HSE gives Ga8PAs7 in Cmm2 a calculated largest energy gap near the Fermi level of 1.532 eV and a calculated E_LUMO − E_HOMO of 1.532 eV.

GGA-PBEsol gives CeTiGe in P4/nmm a net magnetic moment μ of 0.04 μ_B/atom.

HSE gives the Cd2HgS2Se (100) surface in Cmc2_1 (6.3 Å film) a calculated minimum direct band gap of 2.350 eV.

GGA-PBEsol gives a neutral Zn vacancy in Ag6ZnGa in P4/mmm (32-atom cell) a density of electronic states g(E) within roughly 0.4 eV on either side of the Fermi level of 0.298 states/eV per atom.